LAK on r2SCAN geometries run on non-crystalline Ga2O3, O atom (bonded to 3 Ga; 2.86 Å from the defect) at interstitial H (charge -1; as H on metal; nearest metals Ga at 1.6 Å, Ga at 1.9 Å, Ga at 2.9 Å, Ga at 3.0 Å and Ga at 3.4 Å) (remark: such values missed their lab check; a learned potential made the glass; usually not the lowest form at this charge; includes a lasting rearrangement of the glass) finished: NQCC C_Q for ¹⁷O = 4.77 MHz
HSE06 on r2SCAN geometries run on amorphous mixed oxide of indium, gallium and zinc in the atomic proportions 4:1:1, O atom (bonded to 1 In, 2 Ga and 1 Zn; 3.39 Å from the defect) at an O vacancy with one H 2.6 Å away (charge -1; as H on metal; the missing O was bonded to 3 In and 1 Zn; the metals nearest to the vacant site are Ga at 1.7 Å, In at 1.7 Å, In at 2.5 Å, In at 2.9 Å and Zn at 3.2 Å) (remark: such values missed their lab check; a learned potential made the glass; metals trap two of the electrons, and in HSE06 such forms are almost never as stable as charge +1) finished: NQCC C_Q for ¹⁷O = 1.55 MHz
DFT-HSE06 run on alpha-Al2O3 in R-3c, Nb on Al's site, charge +1, spin 1/2, about C1 symmetry, nucleus: Nb with 6 O at 1.90 to 2.09 Å, part of the defect and with the most spin (remark: transition-metal guests' couplings missed their lab check; the orbital term is left out, and may be large) finished: axial part (A∥ − A_iso)/2 of the niobium-93 hyperfine tensor = -113 MHz
DFT-HSE06 run on monoclinic hafnium oxide in P2_1/c, In_{Hf}–Cu_{i} pair, charge +1, spin 1/2, about C1 symmetry, nucleus: O with 1 Cu at 1.90 Å, 2 Hf at 2.09 to 2.17 Å and 1 In at 2.25 Å, 1.9 Å from the atom with the most spin finished: smallest-magnitude principal value of the ¹⁷O hyperfine tensor = -17.6 MHz, intermediate-magnitude principal value of the ¹⁷O hyperfine tensor = -17.6 MHz, ¹⁷O A-tensor eigenvalue of largest magnitude = -67.1 MHz, core-polarisation term of the isotropic ¹⁷O HFCC = 13.0 MHz
HSE06-D3(BJ)//r2SCAN+rVV10 with a ωB97M-V cluster correction run on Ge(110) surface with all other surface sites capped by H, reaction F* + H* → HF(g) (recombinative desorption) at two bonded surface atoms (Ge-F and Sn-H), in-plane supercell area 1.36 nm² (remark: r2SCAN+rVV10 missed its lab check on barriers) finished: activation energy = 2.22 eV, reverse activation energy from the adsorbed products = 1.14 eV
r2SCAN molecular dynamics run on gallium antimonide in F-43m, lattice Ga atom given an initial recoil energy, struck atom bonded to 4 Sb, 8.29 eV transferred, single event, 144 atoms per cell, 0 K, initial momentum ~3° off [110] and 38° off the direction to a bonded atom, Ga lying 4.3 Å downrange at a lateral offset of 0.2 Å finished: potential energy increase ΔU with respect to the ideal lattice after 60.65 fs = 3.41 eV, potential energy increase ΔU with respect to the ideal lattice after 89.26 fs = 4.71 eV, potential energy increase ΔU with respect to the ideal lattice after 128.85 fs = 6.18 eV, potential energy increase ΔU with respect to the ideal lattice after 196.35 fs = 7.14 eV, potential energy increase ΔU with respect to the ideal lattice after 293.85 fs = 6.49 eV, potential energy increase ΔU with respect to the ideal lattice after 436.35 fs = 5.25 eV
HSE06-D3(BJ)//r2SCAN+rVV10 run on non-crystalline SiO2 bearing 4.1 fluorine atoms per nm², etch step (*O)3SiF + HF(g) + NH3(g) → (*O)2SiF2 + *OH + NH3(g) (HF breaking the Si-O back bond, with NH3 as the proton's relay), reacting Si: initial d(Si-F) = 1.56 Å, d(Si-O) = 1.61, 1.62, 1.64 Å, 1.64 Å bond broken, 1.45 nm² supercell (remark: one edge is a state of the slab's back; one patch of a glass that a learned potential made; one site of one small amorphous model; the surface is metastable, as it has a lower form) finished: theoretical HOMO–LUMO gap of the thin slab before the step, including surface states = 7.63 eV, E_HOMO (slab, before reaction, vs. vacuum) = -9.82 eV, lowest unoccupied orbital energy of the initial slab on the absolute vacuum scale = -2.19 eV, theoretical HOMO–LUMO gap of the thin slab after the step (including surface states, any gaseous product removed) = 7.66 eV, E_HOMO of the reacted slab (E_vac = 0, any gas product removed) = -9.86 eV, E_LUMO − E_vac of the slab (after the step, any gaseous product desorbed) = -2.20 eV
r2SCAN+rVV10//rev-vdW-DF2 run on decomposition of surface-bound CH3OH to surface-bound CH2OH and H on Rh(211) with 5.6 coadsorbed Cl atoms per nm², slab cell with a surface area of 1.07 nm² (remark: the same calculation in rev-vdW-DF2 missed its lab check on clean surfaces' barriers; the barrier may be too high, as the path starts above the reactants' lowest state; any barrier to entering the layer is left out; the slab's lower magnetic state isn't used) finished: E_TS relative to the gas-phase reactant = -0.13 eV